Calculated properties

We ran r2SCAN meta-GGA on MgZrTeO6 (space group P-31c, No. 163) and found that its modulus of the oxygen nuclear quadrupole coupling e²Qq/h is 6.52 MHz and its highest ν_NQR(O) is 1.91 MHz. We ran r2SCAN+rVV10 on CsLu3Cu2Te6 (space group C2/m, No. 12) and found that its modulus of the copper nuclear quadrupole coupling e²Qq/h is 6.35 MHz and its highest ν_NQR(Cu) is 3.42 MHz. When SrAu2GeS4 (space group I222, No. 23) is calculated with r2SCAN+rVV10, the cell volume per atom is 24 Å3/atom. When NiRhGa2 (space group P4/mmm, No. 123) is calculated with r2SCAN meta-GGA, the average partial charge on nickel by Bader partitioning is -0.23 e, the average partial charge on rhodium by Bader partitioning is -0.75 e and the average partial charge on gallium by Bader partitioning is 0.49 e. We ran r2SCAN meta-GGA on Ti5TaRh4 (space group P4/mmm, No. 123) and found that its N_3d(EF) of Ti in states/(eV·Ti atom) is 1.01, its N_5d(EF) of Ta in states/(eV·Ta atom) is 0.84 and its N_4d(EF) of Rh in states/(eV·Rh atom) is 0.57. When V6PdSn (space group Pm-3, No. 200) is calculated with r2SCAN meta-GGA, the first-neighbor distance r(V–V) is 2.38 Å, the first-neighbor distance r(V–Pd) is 2.73 Å and the first-neighbor distance r(V–Sn) is 2.76 Å. We ran r2SCAN meta-GGA on CoIn2 (space group P4/mmm, No. 123) and found that its first-neighbor distance r(Co–In) is 2.67 Å. When La2Mg6In3 (space group P-62m, No. 189) is calculated with r2SCAN meta-GGA, the formation energy is -0.3 eV/atom.